Calculations on the reaction Al(Me2amd)2* + F* + H(Me2amd)(g) → Al(Me2amd)3* + HF(g) (Me2amd = N,N'-dimethylacetamidinate) at a top Al atom (originally bonded to 6 F) on α-AlF3(01-12) at its sixfold site (1.92 nm² cell) with ωB97M-V//r²SCAN+rVV10 (remark: not checked against measurements; a state may be metastable) yield a reaction energy for uptake of the ligand of 1.23 eV.